Compound & Space group & Theory & Resistivity × MFP, worst axis [×10⁻¹⁶ Ω m²] \\
\hline
Sr5Ca2Zn & Pbam, orthorhombic & DFT-r2SCAN & 66.9 \\
BaAu6Ge2 & P4/mmm & DFT-r2SCAN & 16.9 \\
Zr2FeCu & P4/mmm, tetragonal & DFT-r2SCAN & 18.4 \\
MgZn2Al & Cmcm, orthorhombic & DFT-r2SCAN & 24.2 \\